Relaxed structures from a DFT study of gaseous Fe(CO)3(thf); name: tricarbonyl(tetrahydrofuran)iron

They can include metastable forms and fragments. An ion may have rearranged or come apart. Learned potentials proposed many of the starting structures.

The neutral form of Fe(CO)3(thf) (7 C, 1 Fe, 8 H and 4 O atoms, triplet), relaxed in ωB97X-D3(BJ):
20
pbc="F F F"
Fe -0.023 0.755 -1.765
C 0.168 -0.629 -2.959
O 0.282 -1.46 -3.743
C -1.576 1.48 -2.432
O -2.531 1.923 -2.889
C 1.184 1.931 -2.504
O 1.919 2.652 -3.01
C 0.844 -0.621 2.248
C -0.704 -0.635 2.29
C -1.126 -0.357 0.842
O 0.023 0.267 0.24
C 1.174 -0.414 0.768
H 1.242 0.209 2.848
H 1.287 -1.552 2.629
H -1.083 0.147 2.964
H -1.106 -1.597 2.639
H -1.969 0.339 0.734
H -1.352 -1.286 0.291
H 1.297 -1.372 0.232
H 2.049 0.221 0.575

The cation of Fe(CO)3(thf) (7 C, 1 Fe, 8 H and 4 O atoms, charge +1, quartet), relaxed in ωB97X-D3(BJ):
20
pbc="F F F"
Fe -0.041 0.557 -1.937
C 0.63 -0.953 -3.073
O 1.003 -1.81 -3.699
C -1.929 0.962 -2.446
O -2.999 1.187 -2.717
C 1.089 2.191 -2.232
O 1.723 3.107 -2.39
C 0.844 -0.601 2.101
C -0.685 -0.567 2.195
C -1.07 0.258 0.977
O -0.048 -0.062 -0.018
C 1.08 -0.75 0.606
H 1.278 0.343 2.468
H 1.293 -1.426 2.672
H -1.05 -0.116 3.128
H -1.103 -1.582 2.119
H -1.026 1.342 1.174
H -2.048 -0.001 0.547
H 1.051 -1.802 0.278
H 2.007 -0.278 0.248

The anion of Fe(CO)3(thf) (7 C, 1 Fe, 8 H and 4 O atoms, charge -1, doublet), relaxed in ωB97X-D3(BJ):
20
pbc="F F F"
Fe 1.447 0.545 0.897
C 2.051 2.2 0.722
O 2.578 3.238 0.559
C 2.119 -0.161 -0.581
O 2.573 -0.627 -1.56
C 2.168 -0.544 2.09
O 2.778 -1.256 2.8
C -1.172 0.026 -1.451
C -1.109 -1.323 -0.694
C -1.212 -0.914 0.78
O -0.725 0.429 0.828
C -1.272 1.068 -0.328
H -0.253 0.182 -2.032
H -2.033 0.09 -2.136
H -0.147 -1.82 -0.878
H -1.92 -2.013 -0.981
H -0.589 -1.509 1.459
H -2.266 -0.921 1.127
H -2.329 1.332 -0.119
H -0.685 1.978 -0.502

The neutral form of Fe(CO)2(thf) (6 C, 1 Fe, 8 H and 3 O atoms, triplet), relaxed in ωB97X-D3(BJ):
18
pbc="F F F"
Fe -1.328 -1.731 -0.115
C -1.366 -3.332 0.715
O -1.464 -4.375 1.206
C -2.808 -1.974 -1.121
O -3.761 -2.207 -1.733
C 0.745 2.081 -0.195
C 1.825 1.201 0.441
C 1.017 0.01 0.94
O -0.067 -0.123 -0.01
C -0.166 1.052 -0.852
H 0.197 2.64 0.581
H 1.144 2.805 -0.92
H 2.373 1.701 1.253
H 2.556 0.878 -0.318
H 0.583 0.191 1.937
H 1.57 -0.939 0.958
H 0.175 0.777 -1.863
H -1.224 1.347 -0.9

The cation of Fe(CO)2(thf) (6 C, 1 Fe, 8 H and 3 O atoms, charge +1, quartet), relaxed in ωB97X-D3(BJ):
18
pbc="F F F"
Fe 2.091 -0.628 -0.443
C 3.754 0.315 0.045
O 4.693 0.872 0.322
C 2.279 -1.445 -2.237
O 2.374 -1.899 -3.264
C -2.145 0.038 0.031
C -1.568 0.841 1.201
C -0.207 0.196 1.401
O 0.205 -0.218 0.054
C -0.936 -0.158 -0.868
H -2.959 0.562 -0.489
H -2.531 -0.933 0.378
H -1.456 1.903 0.93
H -2.184 0.784 2.109
H -0.258 -0.709 2.027
H 0.564 0.876 1.792
H -0.948 -1.093 -1.445
H -0.77 0.696 -1.544

The anion of Fe(CO)2(thf) (6 C, 1 Fe, 8 H and 3 O atoms, charge -1, doublet), relaxed in ωB97X-D3(BJ):
18
pbc="F F F"
Fe -1.145 -1.904 -0.642
C 0.397 -2.619 -0.006
O 1.428 -3.019 0.433
C -2.685 -1.391 -1.482
O -3.67 -1.002 -2.013
C 0.915 1.037 -0.683
C 1.441 0.545 0.684
C 0.158 0.239 1.481
O -0.906 0.217 0.531
C -0.586 1.207 -0.444
H 1.394 1.971 -1.022
H 1.066 0.259 -1.446
H 2.049 1.309 1.196
H 2.052 -0.361 0.568
H -0.048 1.03 2.23
H 0.169 -0.738 1.982
H -1.207 1.008 -1.329
H -0.825 2.212 -0.038
